{"formula": "reaction Rh(C2H4)2(acac)* → Rh(C2H4)(acac)* + C2H4* on Rh(111) precovered with 10.2 O per nm²", "case": "1.57 nm² cell, acac: acetylacetonate", "xc": "rev-vdW-DF2", "Rh-C distance in the transition state (breaking bond) [Å]": 4.15, "magnitude of the transition state's imaginary frequency (rigid slab) [cm-1]": 58, "net Bader charge on the adsorbate in the transition state [e]": 0.74, "zero-point correction to the forward barrier [eV]": -0.13}